Simulation summary

SOGGA run on scheelite SrWO₄, -0.75% uniaxial strain along [110] finished: ⟨ε∞⟩ = 3.581, long-wavelength refractive index n∞ averaged over polarisation directions = 1.892; vs experiment: unstrained SrWO4 (I41/a): refractive index = 1.8618 (at 589 nm, in the basal plane)
DFT-r2SCAN run on scheelite-type PbWO₄, started as C2/c finished: static εr = 23.9; vs experiment: static permittivity = 21.4 (ceramic, microwave frequency)
r²SCAN-L run on ordered Mo₂BSn₀.₅Ge₀.₅ (No. 187) finished: computed energy band gap = 0.00 eV
DFT-PBEsol run on CsZnBiF₆ (No. 149) (remark: doubtful: two programs disagree under PBEsol) finished: reciprocal of the direction-averaged inverse hole effective mass = 5.893 m₀
DFT-r2SCAN run on Al₃GaGeAs₂Se (No. 8) (remark: doubtful) finished: reciprocal of the direction-averaged inverse hole effective mass = 0.264 m₀
DFT-r2SCAN run on ordered Mg₀.₄Cd₀.₆Se (No. 119) finished: single-crystal elastic constant C33 = 61.70 GPa, single-crystal elastic constant C44 = 23.79 GPa, Hill-averaged Poisson ratio = 0.357, vL (polycrystal) = 3.950 km s⁻¹, shear sound speed (polycrystalline) = 1.864 km s⁻¹, Debye temperature ΘD from the average sound velocity = 206.2 K
DFT (LDA) run on wurtzite InP (No. 186), -2.4% uniaxial strain along [11-20] finished: E_strain = 4.359 meV/atom, axial stress under uniaxial loading (tensile positive) = -2.337 GPa
DFT-r2SCAN run on Zn₂Ga₂Sn₂BiSb₅ (No. 5) (remark: without LO-TO splitting) finished: highest Γ-point phonon frequency = 208 1/cm